crystal; symmetry; theory; ΔHf [eV/atom]
TiPdAuAl; F-43m; r2SCAN meta-GGA; -0.62